Computed values

Bi2OSr5Te (P4/mmm), 3 GPa; r2SCAN meta-GGA; mean electron effective mass: 0.23 m_e
BrCl2IPdRb2 (Amm2); HSE06 hybrid DFT; mean electron effective mass: 0.78 m_e
Al3As3Ga4P4 (Imm2); r²SCAN+SOC; mean electron effective mass: 0.39 m_e
AsGa4In3P6 (R3m), +3% (0001) biaxial strain; r2SCAN meta-GGA; mean electron effective mass: 0.10 m_e